Computed values

The reaction Ru(CO)3(tmm·H)* + H2 → RuH(CO)3(tmm·H)* + H* (with that H on an atom that held the fragment) on amorphous SiO₂ surface with 4.1 OH groups per nm² after Ru(tmm)(CO)₃ reacts with O-H* to form O-Ru(CO)₃(tmm·H)* (1.45 nm² periodic slab model) was studied in r²SCAN+rVV10 (remark: one patch of a glass that a learned potential made; the slab has a lower form), where its H–O separation at the saddle point for the bond that forms equals 1.87 Å, its Ru–H separation at the saddle point for the bond that forms equals 2.25 Å, its transition-state distance of the cleaved H-H bond equals 0.77 Å and its lower bound on ν_imag of the transition state equals 376 cm⁻¹.